[DFT (r2SCAN)] tetragonal SrY₂Ag₂ (P4/mbm, no. 127): number of 4d electrons per yttrium atom in filled states = 2.1, DOS-weighted average of E − EF over occupied Y 4d states = -1.47 eV, number of 4d electrons per silver atom in filled states = 9.8, DOS-weighted average of E − EF over occupied Ag 4d states = -5.24 eV
[DFT (r2SCAN)] orthorhombic Ti₂Mo₃Si₃ (Ibam, no. 72): real part ε1 of the complex permittivity for 633 nm light = -1.5, imaginary part of the dielectric function at 633 nm = 24
[DFT (r2SCAN)] orthorhombic YSn₄ (Imma, no. 74): volume-normalized absorption cross section of a small nanosphere in water (400–700 nm) = 10 μm²/μm³, volume-normalized absorption cross section of a small nanosphere in water (700–1350 nm) = 2.1 μm²/μm³
[DFT (r2SCAN)] monoclinic Sr₂Ge₂S₅ (P2₁/c, no. 14): Bader volume averaged over Sr sites = 19.3 Å3, Bader volume averaged over Ge sites = 14.5 Å3, Bader volume averaged over S sites = 29.9 Å3
[DFT (r2SCAN)] monoclinic Pt₂SnGe₂ (C2/m, no. 12): elastic constant C44 = 79.9 GPa, elastic constant C55 = 55.6 GPa, elastic constant C66 = 30.1 GPa, elastic constant C15 = -17.3 GPa, elastic constant C25 = 11.9 GPa, elastic constant C35 = -26.5 GPa
[DFT (r2SCAN)] Ca8Ag2Sn (C2/m): DOS at the Fermi level = 0.57 per eV per atom
[DFT (r2SCAN)] tetragonal Sr₃Ga₂O₆ (I4/mmm, no. 139): B0 = 126 GPa
[r2SCAN+U] tetragonal MnGa₂O₄ (I-4, no. 82): effective mass of holes in the a–b plane = 17 mₑ, effective mass of holes in the c direction = 14 mₑ
[DFT (r2SCAN)] PdCuGe (C2/m): volume-normalized absorption cross section of a small nanosphere in water (400–700 nm) = 17 μm²/μm³, volume-normalized absorption cross section of a small nanosphere in water (700–1350 nm) = 4.3 μm²/μm³
[DFT (r2SCAN)] monoclinic Cs₂Pu₃RuO₁₂ (C2/m, no. 12): valence band effective density of states Nv at 300 K = 1.7e+20 per cm³, E(VB) − E(VB−1) in the spin channel of the valence-band maximum = 0.30 eV, energy separation between the spin-up and spin-down valence-band maxima = 1.08 eV
[DFT (r2SCAN)] orthorhombic Sr₃Pd₄Zn₄ (Immm, no. 71): ε2^inter(0.5 eV) = 75, ε2^inter(0.75 eV) = 33, ε2^inter(1 eV) = 27, ε2^inter(1.25 eV) = 23, ε2^inter(1.5 eV) = 16, ε2^inter(2 eV) = 13
[r2SCAN+rVV10] monoclinic ordered Bi₂Se₂.₅S₀.₅ (C2/m, no. 12): CBM effective mass = 0.22 mₑ
[DFT (r2SCAN)] hexagonal Ba₂LaAg₆ (P6/mmm, no. 191): plasma energy = 3.74 eV, rms Fermi velocity ⟨v_F²⟩^(1/2) = 4.81 ×10⁵ m/s, ρ·λ = 18.7 ×10⁻¹⁶ Ω m², minimum plasma frequency = 2.71 eV, plasma frequency along the direction where it is highest = 4.16 eV, product of resistivity and electron mean free path along the most favourable axis = 16.1 ×10⁻¹⁶ Ω m²
[DFT (r2SCAN)] tetragonal YCuAgSi₂ (I-4m2, no. 119): number of 3p electrons per silicon atom in filled states = 3.3, DOS-weighted average of E − EF over occupied Si 3p states = -3.71 eV
[DFT (r2SCAN)] tetragonal Zr₂MnIr (P4/mmm, no. 123): DOS at the Fermi level = 0.64 per eV per atom
[DFT (r2SCAN)] Hf3VIr12 (P4/mmm): shear modulus = 181 GPa, modulus of elasticity in tension = 454 GPa, Poisson's ratio (μ) = 0.26, mass density = 20.1 g/cc, bulk modulus under hydrostatic loading = 311 GPa, AU = 0.49
[DFT (r2SCAN)] cubic Sc₄Rh₁₂P (Im-3m, no. 229): number of 3d electrons per scandium atom in filled states = 1.8, DOS-weighted average of E − EF over occupied Sc 3d states = -2.42 eV, number of 4d electrons per rhodium atom in filled states = 8.3, DOS-weighted average of E − EF over occupied Rh 4d states = -2.66 eV, number of 3p electrons per phosphorus atom in filled states = 3.2, DOS-weighted average of E − EF over occupied P 3p states = -6.16 eV
[r2SCAN+rVV10 shifted to the HSE06 gap] monoclinic CsCrP₂Se₅S₂ (C2, no. 5): theoretical absorption threshold measured from the band-gap energy = 0.09 eV, direct absorption onset at α = 10 μm⁻¹ = 2.95 eV, α_direct at λ = 589 nm = 0.00 per μm, maximum theoretical PV efficiency for a 0.5-micrometer-thick absorber (direct absorption only) = 9.0 %
[hybrid DFT (HSE06)] monoclinic MnGaICl₄ (C2/m, no. 12): theoretical E_gap = 3.72 eV
[DFT (r2SCAN)] orthorhombic LaMn₂PN (Cmcm, no. 63): absolute value of the nuclear quadrupole coupling constant of manganese = 40.9 MHz, highest pure quadrupole resonance frequency of manganese = 12.3 MHz, electric field gradient (EFG) Vzz at phosphorus nuclei = 2.56 ×10²¹ V/m², P quadrupolar asymmetry parameter ηQ = 0.16, electric field gradient (EFG) Vzz at nitrogen nuclei = 0.57 ×10²¹ V/m², N quadrupolar asymmetry parameter ηQ = 0.96
[DFT (r2SCAN)] orthorhombic Hf₂SeS₂ (Immm, no. 71): shear modulus = 54.8 GPa, modulus of elasticity in tension = 136 GPa, Poisson's ratio (μ) = 0.24, mass density = 7.99 g/cc, bulk modulus under hydrostatic loading = 84.8 GPa, AU = 1.4
[DFT (r2SCAN)] cubic Ag₂Zn₂F₇ (Fd-3m, no. 227): Fermi-level DOS projected onto Ag 4d orbitals (per eV per Ag atom) = 0.89, Fermi-level DOS projected onto Zn 3d orbitals (per eV per Zn atom) = 0.011, Fermi-level DOS projected onto F 2p orbitals (per eV per F atom) = 0.11
[DFT (r2SCAN)] orthorhombic La₃Fe₈B₆ (Fmmm, no. 69): Bader volume averaged over La sites = 19.2 Å3, Bader volume averaged over Fe sites = 11.9 Å3, Bader volume averaged over B sites = 10.8 Å3
[DFT (r2SCAN)] La2IrZn (Amm2): λ_dip (reflectance) = 470 nm, dip reflectivity R_dip = 47 %
[DFT (r2SCAN)] monoclinic Tl₂Cu₅Cm₃S₈ (Cm, no. 8): max. atomic-sphere spin moment ms = 6.62 μ_B
[DFT (r2SCAN)] cubic AcH₂ (Fm-3m, no. 225): ε2^inter(0.5 eV) = 0.00, ε2^inter(0.75 eV) = 0.00, ε2^inter(1 eV) = 0.00, ε2^inter(1.25 eV) = 0.00, ε2^inter(1.5 eV) = 0.00, ε2^inter(2 eV) = 2.0
[DFT (r2SCAN)] orthorhombic SrAg₃Au (Cmcm, no. 63): unscreened Drude plasma energy = 4.91 eV, smallest principal value of unscreened ħω_p = 4.63 eV, energy of the lowest-lying plasmon = 7.66 eV, −ε1/ε2 at 633 nm = 0.73, solar absorptance of an opaque sample = 30 %, daylight transmittance of a 10 nm film = 41 %
[r2SCAN+rVV10] triclinic C₁₇H₁₆ClN₃O₂ (P-1, no. 2): volume = 9.5 Å³/atom
[DFT (r2SCAN)] MnFe4Si3 (Amm2): DOS at the Fermi level = 0.60 per eV per atom
[r2SCAN+U] V2MoSiO6 (P1): electric field gradient (EFG) Vzz at molybdenum nuclei = -2.74 ×10²¹ V/m², Mo quadrupolar asymmetry parameter ηQ = 0.59, absolute value of the nuclear quadrupole coupling constant of molybdenum = 1.46 MHz, highest pure quadrupole resonance frequency of molybdenum = 0.413 MHz, electric field gradient (EFG) Vzz at silicon nuclei = 0.94 ×10²¹ V/m², Si quadrupolar asymmetry parameter ηQ = 0.85
[r2SCAN+rVV10 shifted to the HSE06 gap] triclinic (C₈H₆O₄)(C₄H₄N₂) (P-1, no. 2): static refractive index n(0) = 1.80, optical dielectric constant = 3.23, refractive index n (λ = 589 nm) = 1.85, birefringence Δn at long wavelengths = 0.461, 589 nm birefringence = 0.519, Abbe number Vd = 20
[DFT (r2SCAN)] monoclinic Sr₆AuSn₂ (P2₁/c, no. 14): electric field gradient (EFG) Vzz at tin nuclei = -8.57 ×10²¹ V/m², Sn quadrupolar asymmetry parameter ηQ = 0.43